O8SnSrV2 (No. 164), ε_biax = -4.5% in the (11-20) plane
functional: DD-RSH-CAM
computed band gap E_g: 6.78 eV

KLuO2 (No. 194)
functional: GGA-PBEsol
C33: 167.5 GPa
C44: 35.55 GPa
Poisson's ratio from the Hill-averaged bulk and shear moduli: 0.248
polycrystalline longitudinal elastic wave velocity v_l: 4.981 km/s
transverse sound velocity v_t of the polycrystalline aggregate: 2.884 km/s
elastic Debye temperature θ_D: 386.1 K

F6GaIn (No. 148)
functional: r²SCAN
remark: doubtful
reciprocal of the direction-averaged inverse hole effective mass: 3.190 m₀

CoPtMn (Imm2)
functional: LDA
remark: doubtful: it includes the strain energy of another functional's geometry
ΔH_f: -0.03 eV atom⁻¹